Calculated properties

- amorphous InGaZnO4 of low density (5.53 g/cm³), Zn atom (neighbours O at 1.97, 2.00, 2.02, 2.08 and 2.27 Å; nearest metal Ga at 2.77 Å; 2.77 Å from the defect) at interstitial H (charge 0; as H on metal; nearest metals Zn at 1.8 Å, Zn at 1.8 Å, Zn at 2.8 Å, Ga at 3.1 Å and Ga at 3.1 Å): HSE06 on r2SCAN geometries (remark: a learned potential made the glass; the structure isn't a minimum in HSE06; the isotropic part lacks core polarization; this form is never the stable one in HSE06) a_iso(⁶⁷Zn) -8.7 MHz, principal ⁶⁷Zn hyperfine coupling constant of smallest magnitude -8.2 MHz, intermediate-magnitude ⁶⁷Zn A-tensor principal component -8.7 MHz, zinc-67 principal hyperfine parameter A of largest magnitude -9.2 MHz